{"formula": "BeMoO3", "sg": "P2_1/c", "xc": "DFT (r2SCAN)", "bulk modulus B_0 [GPa]": 250}
{"formula": "ZrSbF7", "sg": "Cmme", "xc": "r²SCAN+rVV10", "bulk modulus B_0 [GPa]": 50}
{"formula": "LiCr5Si8O24", "sg": "C2", "xc": "r²SCAN+U+rVV10", "bulk modulus B_0 [GPa]": 148}
{"formula": "MgNiAs", "sg": "Pnma", "xc": "DFT (r2SCAN)", "bulk modulus B_0 [GPa]": 109}
{"formula": "Ca4P2Te", "sg": "I-42d", "xc": "DFT (r2SCAN)", "bulk modulus B_0 [GPa]": 46}
{"formula": "AuNO3", "sg": "Cmcm", "xc": "DFT (r2SCAN)", "bulk modulus B_0 [GPa]": 14}
{"formula": "Nb6Mn6ZnGaSi4", "sg": "P-62m", "xc": "DFT (r2SCAN)", "bulk modulus B_0 [GPa]": 156}
{"formula": "Al2CO", "sg": "I-42d", "xc": "DFT (r2SCAN)", "bulk modulus B_0 [GPa]": 167}
{"formula": "TiFeAs2", "sg": "P-3m1", "xc": "DFT (r2SCAN)", "bulk modulus B_0 [GPa]": 95}
{"formula": "Fr2BiCu3F11", "sg": "Cm", "xc": "r²SCAN+U", "bulk modulus B_0 [GPa]": 38}
{"formula": "Zn2GaAsN4", "sg": "I-42m", "xc": "DFT (r2SCAN)", "bulk modulus B_0 [GPa]": 183}
{"formula": "Y9ScB14O3", "sg": "P3m1", "xc": "DFT (r2SCAN)", "bulk modulus B_0 [GPa]": 166}